Calculated properties

With HSE06, we obtain for interstitial Be in RbZnBe3F9 (space group P-6c2) (remark: further charges may be stable) a transition level ε(2+/1+) measured from the VBM of 5.71 eV, a transition level ε(2+/1+) measured down from the CBM of 3.10 eV, a transition level ε(1+/0) measured from the VBM of 8.63 eV and a donor ionization energy (1+/0) of 0.17 eV.
With r2SCAN with HSE06 band edges, we obtain for a substitutional Mg impurity at the Na site in monoclinic sodium zinc orthophosphate (NaZnPO4) (space group #14) (remark: further charges may be stable) a transition level ε(1+/0) measured from the VBM of 4.94 eV and a donor ionization energy (1+/0) of 0.93 eV.
With r2SCAN with HSE06 band edges, we obtain for an O monovacancy in monoclinic YSc3O6 (space group #11) (site 2e at 0.47 0.25 0.1) (remark: further charges may be stable) a transition level ε(2+/1+) measured from the VBM of 3.30 eV, a transition level ε(2+/1+) measured down from the CBM of 0.97 eV, a transition level ε(1+/0) measured from the VBM of 3.91 eV and a donor ionization energy (1+/0) of 0.36 eV.
Calculations on a substitutional N impurity at the Se site in monoclinic Ba3P2Se8 (space group #14) (site 4e at 0.12 0.55 0.15) with HSE06 (remark: further charges may be stable) yield an acceptor ionization energy (0/1-) of 0.53 eV and a transition level ε(0/1-) measured down from the CBM of 1.50 eV.